Simulation summary

Q: What does r2SCAN give for lithium calcium arsenide (LiCaAs) (Pnma)?
A: The crystal density is 3.30 g/cm³, the signed distance to the hull of all other phases (positive above) is -81 meV per atom and the cohesive energy per atom is 3.41 eV per atom.

Q: What does r2SCAN give for stannite-type CuMn2InSe4 (I-42m)?
A: The crystal density is 5.08 g/cm³, the signed distance to the hull of all other phases (positive above) is 5 meV per atom and the cohesive energy per atom is 3.60 eV per atom.

Q: What does r2SCAN+rVV10 give for lead indium selenide (PbIn₂Se₄) (Cccm)?
A: The crystal density is 6.28 g/cm³, the signed distance to the hull of all other phases (positive above) is 15 meV per atom and the cohesive energy per atom is 3.41 eV per atom.

Q: What does r2SCAN give for GdCo4B4 (P42/n)?
A: The crystal density is 7.99 g/cm³, the signed distance to the hull of all other phases (positive above) is -20 meV per atom, the cohesive energy per atom is 5.72 eV per atom and the DOS(E_F) is 0.37 per eV per atom.